crystal  symmetry  case  theory  remark  magnetic moment per atom [μB/atom]
MnRu2PtNi4  P4/mmm  -  DFT-r2SCAN  -  1.34
AlGa2Fe6  C2/m  -  DFT (LDA)  -  1.50
Ge2Cu3ZnO6  P4mm  on the lattice of Ge2Sn3ZnO6  DFT (LDA)  doubtful  0.04
MnAg2TeO6  R3  -  LAK  -  0.30
Fe3OsTa4  P4/mmm  -  DFT-HSE06  -  0.61
Rb2NaFeBr6  Immm  spins 120° spiral  DFT-PBEsol  -  0.00
FeNiF6  R-3  on the lattice of FePdF6  DFT (LDA)  doubtful: the cells may be in different spin or electronic states, so their differences needn't come from the stated change  0.71
WFeO4Cl  Pmmn  spins parallel  DFT (LDA)  -  0.70